Simulation summary

Formula & Symmetry & System & Method & Result \\
\hline
TiWAl$_{6}$ & C2/m & at the lattice parameters of TiWGa$_{6}$ & PBE & mean distance to the closest neighbouring atom 2.678 Å; average Al-site bond length (12 nearest neighbors) 2.812 Å \\
TiSi$_{2}$O$_{6}$ & C222 & biaxially strained by +2% in the (001) plane, cell otherwise fixed & PBE & mean distance to the closest neighbouring atom 1.665 Å; minimum distance from Si to its nearest neighbors 1.641 Å; largest Si–ligand distance in the first coordination shell 1.648 Å \\
MgSeO & R3 & at the lattice parameters of MgTeO & PBE & mean distance to the closest neighbouring atom 2.033 Å; average Se-site bond length (first coordination sphere) 1.955 Å \\
ordered SnSe$_{0.5}$Te$_{0.5}$ & R$\bar{3}$m & uniaxial ε_[1$\bar{1}$00] = +4.5%, ε$_{⊥}$ = 0 & PBE & mean distance to the closest neighbouring atom 3.113 Å; minimum distance from Sn to its nearest neighbors 3.051 Å; largest Sn–ligand distance in the first coordination shell 3.263 Å \\
ordered In$_{0.5}$Ga$_{0.5}$Se & I222 & biaxially strained by +3.6% in the (001) plane, cell otherwise fixed & r2SCAN & mean distance to the closest neighbouring atom 2.713 Å; minimum distance from Ga to its nearest neighbors 2.455 Å; largest Ga–ligand distance in the first coordination shell 3.525 Å \\
ordered W$_{0.5}$Mo$_{0.5}$Se$_{2}$ & - & 2D sheet & PBEsol & mean distance to the closest neighbouring atom 2.531 Å; geometric thickness (center to center of the outermost atoms) 3.750 Å; unit-cell edge length a 3.245 Å; unit-cell parameter b 5.885 Å; average Se-site bond length (3 nearest neighbors) 2.556 Å \\
Sc2Ni2N3Br3 & P-6m2 & on the lattice of Sc2Ni2N3Cl3 & PBE & mean distance to the closest neighbouring atom 2.137 Å; average Br-site bond length (first coordination sphere) 2.527 Å \\
PtNiGeSi & Pm & biaxially strained by +2% in the (100) plane, cell otherwise fixed & PBEsol & mean distance to the closest neighbouring atom 2.380 Å; minimum distance from Pt to its nearest neighbors 2.385 Å; largest Pt–ligand distance in the first coordination shell 2.932 Å \\